Calculated properties

At the r2SCAN+rVV10 with HSE06 band edges level, hexagonal La (0001) on an YScO₃ (110) substrate (remark: this method failed a lab check: a barrier's change between two metals on one substrate) shows an electron barrier of 1.86 eV and a hole barrier of 4.45 eV.
According to r2SCAN+rVV10 with HSE06 band edges, a film of LaGaO₃ (100) on BaO₂ (001) has a valence offset (film less substrate) of -1.04 eV and a conduction offset (film less substrate) of 0.610 eV.